Relaxed structures from a DFT study of CO on S's site in free-standing monolayer 1T-HfS2

They can include metastable forms and reference structures, such as a clean host or a free molecule. Learned potentials proposed many of the starting structures, and made any amorphous part.

A slab (CHf36OS71, charge +2), relaxed in rev-vdW-DF2:
109
Lattice="21.7761 0 0 -10.888 18.8586 0 0 0 19" pbc="T T F"
S 3.813 4.302 7.344
S 10.884 16.548 7.345
S 1.763 1.078 7.423
S 18.026 4.261 7.424
S 5.472 1.074 7.484
S 9.084 1.073 7.547
S 12.693 1.072 7.548
S 16.312 1.067 7.492
S 19.99 1.081 7.453
S -0.015 4.15 7.453
S -1.842 7.341 7.493
S 1.85 7.351 7.493
S -3.655 10.473 7.548
S -0.003 10.483 7.51
S 3.657 10.475 7.548
S -5.461 13.598 7.547
S -1.821 13.618 7.528
S 1.817 13.619 7.528
S 5.46 13.597 7.548
S -7.268 16.726 7.484
S 7.262 16.724 7.493
S -3.626 16.761 7.506
S -0.002 16.769 7.528
S 3.623 16.763 7.51
S 7.296 4.221 7.568
S 10.888 4.217 7.596
S 14.478 4.219 7.566
S 9.089 7.343 7.629
S 12.688 7.343 7.627
S 5.49 7.354 7.569
S 16.288 7.354 7.566
S 7.283 10.463 7.597
S 10.888 10.459 7.629
S 14.495 10.464 7.596
S 9.079 13.571 7.569
S 12.695 13.573 7.568
Hf 2.071 3.296 8.574
Hf 10.884 18.56 8.574
Hf 19.792 3.241 8.726
Hf 0.007 6.313 8.88
Hf 1.805 9.454 8.948
Hf -5.426 15.716 8.946
Hf 5.418 15.712 8.948
Hf -3.621 18.843 8.946
Hf 7.239 18.84 8.88
Hf -7.252 18.855 8.856
Hf 5.542 3.138 8.991
Hf 9.105 3.144 9.03
Hf 12.686 3.143 9.032
Hf 16.26 3.148 8.975
Hf 18.107 6.346 8.975
Hf 3.677 6.379 8.995
Hf -5.452 9.443 9.033
Hf -1.813 9.444 8.955
Hf 5.459 9.454 9.032
Hf -7.244 12.545 9.03
Hf 7.244 12.547 9.032
Hf -3.622 12.577 8.985
Hf -0.003 12.581 8.975
Hf 3.618 12.579 8.984
Hf -9.02 15.633 8.992
Hf 9.017 15.628 8.995
Hf -1.81 15.713 8.976
Hf 1.806 15.714 8.975
Hf 3.617 18.85 8.955
Hf -0.001 18.85 8.985
Hf 7.283 6.299 9.069
Hf 10.89 6.292 9.091
Hf 14.497 6.298 9.065
Hf 9.083 9.424 9.095
Hf 12.698 9.425 9.091
Hf 10.889 12.545 9.07
S 3.517 2.146 10.255
S 18.197 2.104 10.328
S 1.812 5.124 10.264
S -1.797 5.19 10.328
S -9.173 17.883 10.255
S 9.171 17.87 10.265
S 7.24 2.071 10.447
S 14.539 2.076 10.444
S 5.415 5.221 10.439
S 16.36 5.222 10.439
S 0.003 8.339 10.382
S -3.602 8.372 10.444
S -1.808 11.514 10.423
S 1.805 11.516 10.423
S -7.247 14.696 10.447
S -3.638 14.683 10.421
S -0.002 14.669 10.426
S 3.632 14.681 10.423
S 10.888 14.702 10.439
S -5.498 17.842 10.368
S -1.833 17.811 10.421
S 1.828 17.81 10.423
S 5.482 17.829 10.382
S 10.888 2.074 10.473
S 9.067 5.218 10.512
S 12.712 5.219 10.511
S 3.601 8.383 10.45
S 7.238 8.385 10.513
S 10.89 8.381 10.544
S 14.538 8.383 10.511
S -5.425 11.535 10.473
S 5.423 11.537 10.475
S 9.06 11.541 10.513
S 12.717 11.54 10.512
S 7.243 14.691 10.45
C -0.622 2.454 10.624
O -0.213 2.219 11.656

A slab (CHf36OS71, charge +1, net moment 1 μB), relaxed in r2SCAN+rVV10:
109
Lattice="21.7999 0 0 -10.8999 18.8793 0 0 0 19" pbc="T T F"
S 3.746 4.274 7.43
S 10.885 16.655 7.429
S 1.791 1.067 7.465
S 5.467 1.07 7.544
S 16.328 1.064 7.549
S 19.966 1.071 7.488
S -0.025 4.185 7.508
S 18.11 4.225 7.533
S -7.277 16.759 7.542
S 7.259 16.753 7.545
S 9.086 1.065 7.593
S 12.708 1.064 7.596
S 7.282 4.212 7.6
S 10.899 4.209 7.621
S 14.516 4.206 7.609
S -1.836 7.347 7.553
S 9.092 7.347 7.635
S 12.711 7.345 7.636
S 16.332 7.35 7.609
S 1.836 7.358 7.554
S 5.473 7.354 7.598
S -3.649 10.487 7.595
S -0.011 10.495 7.571
S 3.646 10.49 7.588
S 7.278 10.481 7.613
S 10.899 10.479 7.633
S 14.52 10.483 7.619
S -5.462 13.625 7.591
S -1.827 13.637 7.586
S 1.81 13.637 7.581
S 5.453 13.621 7.586
S 9.083 13.609 7.593
S 12.708 13.618 7.596
S -3.636 16.783 7.568
S -0.008 16.789 7.586
S 3.619 16.786 7.569
Hf 1.991 3.267 8.677
Hf 10.876 18.685 8.677
Hf 3.623 0.006 8.922
Hf 19.925 3.172 8.907
Hf 7.25 18.875 8.939
Hf 10.898 0 9.029
Hf 14.529 0.005 9.01
Hf 5.515 3.14 9.023
Hf 9.111 3.15 9.044
Hf 16.347 3.153 9.02
Hf -0.007 6.306 8.954
Hf 18.163 6.286 9.022
Hf 3.655 6.363 9.022
Hf -1.826 9.438 9.012
Hf 1.801 9.457 8.991
Hf 5.458 9.459 9.042
Hf -3.636 12.586 9.029
Hf -0.01 12.59 9.018
Hf 3.62 12.593 9.016
Hf 7.255 12.572 9.039
Hf 14.543 12.562 9.041
Hf -9.05 15.686 9.019
Hf -5.445 15.737 8.996
Hf -1.817 15.732 9.021
Hf 1.807 15.737 9.017
Hf 5.426 15.736 8.989
Hf 9.035 15.684 9.014
Hf -3.633 18.87 8.997
Hf 12.727 3.147 9.054
Hf 7.28 6.302 9.064
Hf 10.906 6.295 9.079
Hf 14.533 6.295 9.063
Hf -5.444 9.428 9.051
Hf 9.092 9.436 9.078
Hf 12.719 9.436 9.077
Hf 10.899 12.574 9.059
S 3.524 2.142 10.314
S 1.817 5.143 10.333
S -9.179 17.908 10.311
S 9.165 17.884 10.328
S 18.196 2.07 10.401
S -1.784 5.23 10.404
S 5.426 5.235 10.45
S 0.006 8.364 10.425
S 1.809 11.533 10.449
S 3.633 14.692 10.448
S 10.894 14.713 10.445
S 5.476 17.838 10.419
S -5.502 17.86 10.408
S 7.243 2.088 10.463
S 10.894 2.09 10.483
S 14.547 2.088 10.468
C -0.467 2.348 10.547
S 9.076 5.236 10.499
S 12.723 5.237 10.502
S 16.369 5.231 10.475
S -3.62 8.383 10.467
S 3.612 8.391 10.462
S 7.252 8.395 10.496
S 10.899 8.393 10.517
S 14.542 8.39 10.501
S -5.448 11.547 10.48
S -1.817 11.531 10.455
S 5.437 11.546 10.475
S 12.72 11.55 10.496
S 9.073 11.551 10.494
S -7.274 14.711 10.46
S -3.649 14.698 10.452
S -0.006 14.687 10.456
S 7.257 14.704 10.457
S -1.837 17.835 10.452
S 1.821 17.832 10.455
O -0.01 2.102 11.571

A slab (CHf36OS71, charge +1, net moment 1 μB), relaxed in rev-vdW-DF2:
109
Lattice="21.7761 0 0 -10.888 18.8586 0 0 0 19" pbc="T T F"
S 3.78 4.289 7.379
S 10.876 16.585 7.383
S 1.775 1.068 7.45
S 5.468 1.07 7.511
S 16.316 1.061 7.502
S 19.969 1.074 7.469
S -0.021 4.166 7.467
S 18.063 4.237 7.454
S -1.836 7.338 7.5
S 1.845 7.351 7.511
S -0.007 10.481 7.528
S -1.821 13.619 7.547
S 1.815 13.619 7.543
S -7.268 16.729 7.512
S 7.258 16.726 7.513
S -3.627 16.76 7.529
S -0.003 16.767 7.547
S 3.621 16.765 7.53
S 9.081 1.064 7.557
S 12.698 1.062 7.558
S 7.281 4.21 7.573
S 10.888 4.208 7.588
S 14.493 4.205 7.567
S 5.479 7.348 7.57
S 9.086 7.34 7.616
S 12.696 7.337 7.607
S 16.306 7.346 7.567
S -3.646 10.471 7.557
S 3.651 10.475 7.558
S 7.277 10.465 7.593
S 10.888 10.462 7.616
S 14.501 10.466 7.588
S -5.456 13.603 7.557
S 5.455 13.6 7.558
S 9.078 13.582 7.572
S 12.696 13.59 7.574
Hf 2.034 3.285 8.625
Hf 10.872 18.599 8.631
Hf 19.842 3.21 8.821
Hf 0.001 6.3 8.905
Hf 7.245 18.848 8.908
Hf -7.256 18.855 8.891
Hf 14.518 0 8.981
Hf 5.533 3.134 9.015
Hf 9.113 3.144 9.028
Hf 12.712 3.139 9.029
Hf 16.306 3.147 8.989
Hf 14.513 6.287 9.046
Hf 18.128 6.305 8.988
Hf 3.663 6.366 9.006
Hf -5.438 9.421 9.028
Hf -1.816 9.425 8.979
Hf 1.802 9.446 8.965
Hf 5.457 9.449 9.033
Hf 7.247 12.549 9.033
Hf 14.535 12.537 9.028
Hf -3.624 12.569 9.002
Hf -0.005 12.574 8.992
Hf 3.617 12.577 8.996
Hf -9.023 15.642 9.016
Hf 9.02 15.645 9.008
Hf -5.428 15.713 8.972
Hf -1.809 15.71 8.998
Hf 1.81 15.716 8.993
Hf 5.422 15.715 8.966
Hf -3.621 18.843 8.972
Hf 0.004 18.853 9.003
Hf 7.279 6.294 9.059
Hf 10.897 6.286 9.071
Hf 9.087 9.42 9.077
Hf 12.706 9.419 9.071
Hf 10.891 12.549 9.06
S 3.521 2.143 10.291
S 1.815 5.129 10.31
S -9.168 17.879 10.295
S 9.166 17.863 10.314
S 18.186 2.082 10.372
S -1.785 5.21 10.37
S 5.423 5.227 10.449
S 0.007 8.342 10.404
S -1.809 11.511 10.442
S 1.808 11.515 10.438
S -3.637 14.677 10.44
S -0.001 14.666 10.445
S 3.632 14.675 10.439
S -5.493 17.838 10.398
S -1.828 17.81 10.44
S 1.828 17.81 10.443
S 5.479 17.821 10.406
S 7.245 2.076 10.464
S 10.89 2.078 10.475
S 14.537 2.082 10.459
S 9.073 5.222 10.504
S 12.716 5.223 10.498
S 16.357 5.222 10.458
S -3.609 8.368 10.457
S 3.605 8.382 10.461
S 7.244 8.383 10.504
S 10.892 8.378 10.527
S 14.536 8.376 10.497
S -5.43 11.529 10.474
S 5.429 11.531 10.48
S 9.064 11.535 10.505
S 12.716 11.531 10.504
S -7.25 14.687 10.464
S 7.245 14.686 10.462
S 10.887 14.69 10.451
C -0.551 2.413 10.584
O -0.131 2.174 11.621

A slab (CHf36OS71), relaxed in rev-vdW-DF2:
109
Lattice="21.7761 0 0 -10.888 18.8586 0 0 0 19" pbc="T T F"
S 19.877 0.897 7.904
S 16.289 1.007 8.05
S 1.831 1.136 8.037
S 18.194 4.076 8.04
S -0.185 4.291 7.955
S 16.303 7.34 7.985
S -1.717 7.373 8.048
S 9.077 13.577 8.046
S 12.714 13.586 8.037
S 7.227 16.684 8.023
S 10.884 16.686 7.966
S 9.035 1.048 8.141
S 12.67 1.034 8.105
S 5.424 1.088 8.137
S 7.2 4.17 8.139
S 10.864 4.168 8.113
S 14.506 4.162 8.072
S 9.089 7.317 8.093
S 12.714 7.307 8.077
S 1.939 7.437 8.066
S 5.483 7.352 8.106
S 10.902 10.448 8.066
S -3.617 10.496 8.067
S 0.036 10.515 8.094
S 3.666 10.511 8.099
S 7.277 10.469 8.088
S 14.535 10.461 8.062
S -5.439 13.636 8.078
S 1.817 13.636 8.105
S 5.444 13.603 8.079
S -1.814 13.65 8.098
S 3.605 16.749 8.092
S -7.256 16.789 8.062
S -3.642 16.799 8.123
S -0.023 16.778 8.12
S 3.476 4.172 8.213
Hf 18.122 6.28 9.272
Hf 12.697 15.711 9.449
Hf -10.878 18.849 9.366
Hf 7.221 18.752 9.447
Hf 3.55 0.059 9.51
Hf 19.973 2.805 9.519
Hf 12.691 3.124 9.546
Hf 16.341 3.111 9.476
Hf 7.256 6.277 9.549
Hf 10.883 6.272 9.539
Hf 14.516 6.257 9.521
Hf 0.195 6.499 9.53
Hf -5.425 9.435 9.515
Hf 9.091 9.419 9.535
Hf 12.72 9.413 9.513
Hf -1.8 9.459 9.507
Hf -7.255 12.573 9.505
Hf -3.631 12.593 9.525
Hf -0.006 12.602 9.545
Hf 7.275 12.559 9.532
Hf 10.9 12.555 9.5
Hf -5.47 15.743 9.538
Hf 5.431 15.685 9.53
Hf 9.089 15.684 9.471
Hf 3.605 18.844 9.539
Hf 7.202 0.023 9.612
Hf 10.853 0.008 9.58
Hf 9.03 3.141 9.577
Hf 5.331 3.158 9.606
Hf 3.664 6.286 9.565
Hf 5.473 9.433 9.568
Hf 1.876 9.521 9.57
Hf 3.647 12.596 9.554
Hf -1.842 15.739 9.57
Hf 1.795 15.726 9.556
Hf 1.48 3.211 9.728
C -0.406 4.445 9.794
O -0.08 1.838 10.242
S -1.75 5.153 10.8
S 16.432 5.24 10.883
S -3.602 8.285 10.882
S -7.292 14.662 10.949
S 10.895 14.66 10.929
S -9.151 17.804 10.906
S 9.094 17.798 10.879
S 18.134 1.987 10.963
S 3.462 2.107 11.025
S 7.208 2.117 11.041
S 10.88 2.105 11.017
S 14.538 2.091 10.972
S 9.088 5.246 11.009
S 12.735 5.232 10.984
S 5.475 5.256 11.031
S 3.659 8.439 11.011
S 7.288 8.386 11.002
S 10.915 8.376 10.979
S 14.551 8.359 10.953
S 0.019 8.478 11.024
S -5.439 11.504 10.963
S -1.823 11.532 10.979
S 5.467 11.547 10.999
S 9.099 11.521 10.973
S 12.715 11.512 10.956
S 1.822 11.578 11.017
S -3.659 14.669 10.993
S -0.015 14.681 11.009
S 3.628 14.679 11.003
S 7.279 14.667 10.956
S -5.518 17.82 10.996
S -1.84 17.818 11.033
S 1.806 17.815 11.01
S 5.442 17.784 10.963
S 1.95 5.38 11.096

A slab (CHf36OS71, charge -1, net moment 1 μB), relaxed in rev-vdW-DF2:
109
Lattice="21.7761 0 0 -10.888 18.8586 0 0 0 19" pbc="T T F"
S 9.061 13.61 7.93
S 12.715 13.611 7.93
S 10.888 16.742 7.88
S 1.899 1.12 7.964
S 19.878 1.122 7.967
S 10.889 4.171 8.049
S 5.437 7.314 8.024
S 9.069 7.307 8.009
S 12.708 7.307 8.01
S 16.34 7.313 8.027
S -3.616 10.469 8.002
S 0 10.467 8.021
S 3.616 10.468 8.001
S 7.251 10.464 7.973
S 10.889 10.455 7.954
S 14.525 10.464 7.974
S -5.428 13.626 7.977
S -1.809 13.627 8.007
S 1.809 13.627 8.006
S 5.428 13.627 7.975
S -7.232 16.784 7.962
S -3.619 16.78 8.021
S 0 16.776 8.03
S 3.618 16.78 8.02
S 7.232 16.785 7.961
S 9.073 1.05 8.056
S 5.461 1.069 8.053
S 12.702 1.05 8.055
S 16.315 1.069 8.053
S 3.57 4.138 8.127
S 18.208 4.136 8.131
S 7.239 4.171 8.062
S 14.538 4.17 8.062
S -1.794 7.31 8.058
S 1.793 7.31 8.057
S 0 4.161 8.153
Hf 0 0.113 9.306
Hf -5.438 9.422 9.443
Hf 5.438 9.422 9.442
Hf 9.07 9.434 9.418
Hf 12.705 9.434 9.418
Hf -7.267 12.584 9.404
Hf -3.634 12.567 9.443
Hf 3.634 12.567 9.442
Hf 7.267 12.584 9.402
Hf 10.887 12.588 9.366
Hf -5.453 15.714 9.445
Hf 5.454 15.714 9.443
Hf -9.1 15.758 9.355
Hf 9.099 15.76 9.356
Hf -7.289 18.852 9.443
Hf 7.288 18.853 9.443
Hf 7.245 -0.001 9.504
Hf 10.888 0 9.501
Hf 14.531 -0.001 9.503
Hf 5.413 3.141 9.528
Hf 9.064 3.14 9.507
Hf 12.709 3.14 9.507
Hf 16.359 3.143 9.529
Hf -3.607 6.256 9.493
Hf 3.609 6.254 9.491
Hf 7.248 6.284 9.479
Hf 10.888 6.286 9.47
Hf 14.528 6.285 9.481
Hf -1.815 9.416 9.481
Hf 1.816 9.415 9.48
Hf 0 12.566 9.457
Hf -1.818 15.715 9.468
Hf 1.818 15.715 9.467
Hf 0.002 6.256 9.563
Hf -1.746 3.07 9.687
Hf 1.742 3.069 9.683
C 0.001 1.809 10.514
S 9.087 11.539 10.847
S 12.689 11.539 10.847
S -7.289 14.67 10.844
S 7.289 14.669 10.843
S 10.888 14.677 10.814
S -9.109 17.797 10.836
S 9.108 17.796 10.835
S 9.076 5.25 10.934
S 12.7 5.25 10.934
S -3.646 8.407 10.919
S 3.647 8.406 10.917
S 7.268 8.401 10.896
S 10.888 8.402 10.884
S 14.508 8.4 10.898
S -5.461 11.535 10.876
S -1.822 11.537 10.907
S 1.822 11.537 10.906
S 5.46 11.535 10.874
S -3.641 14.661 10.899
S 0 14.662 10.912
S 3.642 14.661 10.898
S -5.462 17.789 10.911
S -1.815 17.796 10.939
S 1.815 17.796 10.938
S 5.461 17.788 10.91
S 3.633 2.037 11.005
S 18.144 2.035 11.007
S 7.262 2.087 10.963
S 10.888 2.093 10.955
S 14.514 2.086 10.964
S 5.453 5.249 10.955
S 16.323 5.248 10.957
S -1.855 5.316 11.014
S 1.856 5.317 11.012
S 0 8.419 10.95
O 0.002 2.963 11.12

A slab (CHf36OS71, charge -2), relaxed in rev-vdW-DF2:
109
Lattice="21.7761 0 0 -10.888 18.8586 0 0 0 19" pbc="T T F"
S 7.244 10.464 7.935
S 10.888 10.454 7.906
S 14.532 10.465 7.935
S 9.056 13.61 7.893
S 12.72 13.611 7.894
S 10.888 16.743 7.857
S -7.227 16.787 7.946
S 7.227 16.788 7.946
S 9.072 1.042 8.035
S 12.704 1.042 8.036
S 1.898 1.103 7.969
S 5.46 1.06 8.037
S 16.317 1.06 8.038
S 19.878 1.103 7.969
S 7.236 4.164 8.026
S 10.888 4.163 8.013
S 14.54 4.163 8.026
S -1.787 7.318 8.038
S 1.787 7.318 8.038
S 5.43 7.314 7.987
S 9.066 7.304 7.962
S 12.709 7.304 7.962
S 16.346 7.315 7.987
S -3.61 10.474 7.977
S 0 10.474 8.005
S 3.611 10.474 7.977
S -5.422 13.632 7.953
S -1.806 13.631 7.994
S 1.806 13.631 7.993
S 5.422 13.632 7.952
S -3.617 16.781 8.009
S 0 16.775 8.019
S 3.617 16.781 8.009
S 3.556 4.133 8.095
S 18.22 4.133 8.095
S 0 4.192 8.12
Hf 10.887 12.593 9.318
Hf 9.113 15.781 9.326
Hf 12.662 15.78 9.327
Hf 3.575 0.008 9.443
Hf 18.201 0.009 9.445
Hf 0 0.171 9.363
Hf 7.239 6.278 9.431
Hf 10.888 6.281 9.421
Hf 14.536 6.279 9.431
Hf -5.433 9.419 9.409
Hf 5.432 9.419 9.408
Hf 9.067 9.433 9.369
Hf 12.708 9.434 9.369
Hf -7.269 12.593 9.368
Hf -3.636 12.567 9.425
Hf 0 12.565 9.447
Hf 3.636 12.567 9.424
Hf 7.269 12.593 9.367
Hf -5.465 15.722 9.433
Hf 5.465 15.722 9.432
Hf 7.234 0.004 9.495
Hf 10.889 0.002 9.486
Hf 14.544 0.005 9.495
Hf 5.379 3.141 9.494
Hf 9.056 3.137 9.474
Hf 12.719 3.138 9.475
Hf 16.395 3.143 9.494
Hf -3.593 6.235 9.452
Hf 3.594 6.235 9.453
Hf -1.812 9.407 9.465
Hf 1.812 9.406 9.465
Hf -1.822 15.718 9.459
Hf 1.823 15.718 9.459
Hf 0.001 6.232 9.565
Hf -1.663 3.041 9.7
Hf 1.661 3.041 9.701
C -0.001 1.812 10.531
S 10.888 8.4 10.834
S -5.465 11.529 10.846
S 5.465 11.53 10.845
S 9.091 11.532 10.803
S 12.685 11.532 10.804
S -7.29 14.656 10.821
S 7.29 14.656 10.82
S 10.888 14.663 10.784
S -9.084 17.767 10.84
S 9.085 17.766 10.84
S 7.261 2.097 10.937
S 10.888 2.102 10.928
S 14.516 2.097 10.938
S 5.455 5.252 10.919
S 9.076 5.257 10.892
S 12.7 5.257 10.892
S 16.321 5.252 10.919
S -3.653 8.404 10.889
S 0 8.434 10.938
S 3.653 8.404 10.889
S 7.273 8.397 10.853
S 14.503 8.397 10.853
S -1.825 11.54 10.891
S 1.826 11.54 10.89
S -3.643 14.658 10.884
S 0 14.664 10.901
S 3.643 14.658 10.883
S -5.455 17.785 10.903
S -1.813 17.799 10.927
S 1.813 17.799 10.927
S 5.455 17.785 10.904
S 3.637 2.045 10.992
S 18.139 2.046 10.992
S -1.861 5.335 11.003
S 1.861 5.334 11.004
O -0.002 3.018 11.143
